Calculated properties

| Compound | Case | Functional | Remark | net per-cycle W growth at 100 °C [atoms/nm²] |
|---|---|---|---|---|
| W deposition on an W(110) substrate by thermal ALD with sequential exposures to WCl$_{5}$ and then Si$_{2}$H$_{6}$ | doses: 10 Pa for 2 s then 100 Pa for 10 s, with 5 s purges | a mean-field microkinetic model on optB88-vdW//rev-vdW-DF2 (worse than guessing on published processes) | this model missed its lab check; some by-products' volatility is assumed; no growth of W, with solid WSi2 favoured; that may be false, as this functional puts deposition too far uphill | 0.035 |